DFT results

Calculations on Cs2FCl in R-3m with r2SCAN yield a lattice constant a of 4.538 Å, a lattice constant c of 22.92 Å, a density of 3.903 g/cm³, a mean distance to the nearest neighbour of 3.162 Å, a shortest distance from Cl to its first shell of neighbours of 3.431 Å and a longest distance from Cl to its first shell of neighbours of 3.431 Å. Calculations on tetragonal GeSc2Se2Te2 in I-4m2 (biaxial ε∥ = -2.4%, (001) plane) with PBE yield a volume of 25.4 Å³/atom. Calculations on PbSnCl4 in C2/m with LDA (VWN) yield a calculated band gap of 2.31 eV. With r2SCAN, we obtain for a two-dimensional structure of InGaS2 (indium gallium sulfide) a lattice constant a of 3.727 Å, a mean distance to the nearest neighbour of 2.435 Å and a height between the outermost atoms of 4.897 Å. Calculations on monoclinic In3PAsSb in Cm (biaxial ε∥ = +2.4%, (100) plane) with PBEsol yield a lattice constant a of 14.28 Å, a lattice constant b of 4.447 Å, a lattice constant c of 6.289 Å, a density of 5.297 g/cm³, a mean distance to the nearest neighbour of 2.629 Å and a shortest distance from Sb to its first shell of neighbours of 2.806 Å. Calculations on monoclinic Li6Hf2O7 (lithium hafnium oxide) in C2/c (under uniaxial strain of -2.4% in the [100] direction) with PBE yield a mean electron mass of 0.76 m_e. With HSE06, we obtain for Cr2SSe in P3m1 a net moment of 2.00 μB/atom. With PBE, we obtain for rhombohedral InAl3O6 (indium aluminum oxide) in R3 (biaxial ε∥ = -0.75%, (10-10) plane) a volume of 9.6 Å³/atom. With LDA, we obtain for tetragonal Pd2SrAsSb in I4mm (remark: doubtful: it includes the strain energy of another functional's geometry) an energy of formation of -0.77 eV/atom. With PBE, we obtain for orthorhombic Sc-Fe-In compound Sc2Fe3In9 in Ama2 an energy of formation of 0.01 eV/atom. Calculations on a two-dimensional structure of platinum diselenide (uniaxially strained in-plane by +2.4%, normal to a shortest lattice vector) with PBEsol yield a mean electron mass of 0.28 m_e. Calculations on trigonal Mg2Cl3Br in P3m1 with PBE0@PBE yield a calculated band gap of 6.57 eV.